Simulation summary

GdMnNiCu3 intermetallic (space group Amm2) by r2SCAN -> formation energy per atom -0.21 eV/atom
potassium sodium lithium phosphide KNaLiP7 (space group Pbca), temperature: 300 by Boltzmann equation in PET-MAD, on a structure that the potential relaxed and DFT didn't -> mean LTC at 300 K (phonon Boltzmann equation, machine-learned force field) 0.34 W/mK, largest eigenvalue of the κ_l tensor at 300 K (MLIP + BTE) 0.44 W/mK, lattice contribution to the thermal conductivity at 300 K, minimized over direction (Boltzmann equation, ML interatomic potential) 0.18 W/mK, ratio of maximum to minimum directional lattice thermal conductivity at 300 K from the Boltzmann transport equation with a machine learning interatomic potential 2.46, isotopically pure mean κ_L at 300 K (MLIP, BTE) 0.34 W/mK, MLIP-predicted mean relative line width of the phonon modes at 300 K from the Peierls-Boltzmann equation 5.90 %
2H-SiC (space group P63mc) by HSE06 -> theoretical direct gap E_g^dir 5.06 eV, volumetric mass density 3.24 g/cm^3 [observed: density 3.2 g/cm³ (2H wurtzite, single crystal, X-ray density, X-ray diffraction); SiC (cubic, F-43m): smallest direct gap 6.0 eV (300 K)]
γ-MoC (space group P-6m2) by r2SCAN -> v_F (rms) 6.10 10⁵ m/s, a-axis plasma frequency 4.39 eV, plasma frequency ω_p along b 4.39 eV, Drude plasma frequency for E ∥ c 3.90 eV
magnesium copper silicide Mg2Cu6Si3 (space group Ibam) by r2SCAN -> net spin moment 0.00 Bohr magnetons per atom
Lu5Ir3 intermetallic (space group P63/mcm) by r2SCAN, from the Fermi surface -> direction-averaged plasma frequency 2.51 eV
InGaTe3Se2 (space group Cm) by r2SCAN -> B_0 13 GPa
In(OH)3 (space group R-3) by r2SCAN -> average volume per atom 9.0 Å³/atom